compound  symmetry  case  method  remark  result
Ag$_2$HgGeTe$_4$(100) slab  I$\bar{4}$2m, No. 121  d$_{slab}$ = 15.8 Å  HSE06  -  valence band maximum below the vacuum level 5.9 eV
MgCdSSe(110) slab  P4/mmm, No. 123  d$_{slab}$ = 16.3 Å  r²SCAN  -  electron affinity χ 4.7 eV
GdCoPbSi$_2$  Fmm2, No. 42  -  PBEsol  -  cell length a 6.045 Å; unit-cell parameter b 6.046 Å; unit-cell parameter c 10.07 Å; ρ$_{calc}$ 8.657 g/cm³; average nearest-neighbor distance 2.461 Å; mean nearest-neighbour (NN) separation for silicon 2.239 Å
defect chalcopyrite CdAl2Se4  I-4  Ga substituting for Al (site 1 of 2), 1 in 10  r²SCAN  -  substitution energy E$_{sub}$ 0.8 eV
Sr$_2$PdIn$_2$  -  film with its surfaces parallel to the (001) planes, roughly 11 angstroms thick, using the ordered phase's crystallographic axes, outermost indium atoms replaced by aluminum  HSE06  -  work function 2.9 eV
PtNi$_2$Ag$_3$O$_6$  C2/m, No. 12  -  PET-OMat-S (machine-learned potential)  -  wavenumber of the lowest-lying optical phonon at the Brillouin zone centre (negative if imaginary) 88.80 1/cm
Rb$_6$BiAsS$_8$  P$\bar{4}$3m, No. 215  -  WC  -  electron effective mass 0.78 m0
Ti$_4$Fe$_3$Ir  P4/mmm, No. 123  -  PBEsol  -  magnetization M 0.1 μB per atom
MgVI4  R-3m  Sr substituting for Mg, 1 in 4  rVV10  -  total spin moment m$_s$ of the cell 12 Bohr magnetons; maximum site-projected spin moment 2.796 Bohr magnetons
ScRuNiSi$_2$(100) slab  I$\bar{4}$m2, No. 119  d$_{slab}$ = 9.6 Å  SevenNet-0 (machine-learned potential)  -  specific surface energy 1.6 J/m2
MgAuIn  -  film with its surfaces parallel to the (110) planes, thickness ≈ 9 Å  HSE06  -  average DOS within approximately ±0.2 eV of the Fermi level 0.324 states/eV per atom
Re2SeTe3  P-1  -  HSE06+D3  -  V/N 24 Å³ per atom
TlNbOBr$_4$  C2, No. 5  isolated sheet, 1-layer slab  r²SCAN+rVV10  -  cleavage energy 0.2 J/m2
MgAu$_2$AgAl$_2$(10$\bar{1}$0) slab  P$\bar{3}$m1, No. 164  d$_{slab}$ = 11.6 Å  LDA  doubtful  average DOS within approximately ±0.2 eV of the Fermi level 0.307 states/eV per atom
Li$_4$Mn$_2$Br$_7$Cl  Imm2, No. 44  middle pair  HSE06  -  computed widest band gap in the vicinity of the Fermi level 4.419 eV; computed E$_{gap}$ (HOMO-LUMO) 4.419 eV; total spin moment m$_s$ of the cell 20 Bohr magnetons; maximum site-projected spin moment 4.657 Bohr magnetons; energy of the pair relative to the two isolated defects -0.013 eV
CrP$_2$ (chromium diphosphide)  -  film with its surfaces parallel to the (100) planes, thickness ~7 Å, W replacing the outermost Cr atoms  r²SCAN  -  average DOS within approximately ±0.2 eV of the Fermi level 0.496 states/eV per atom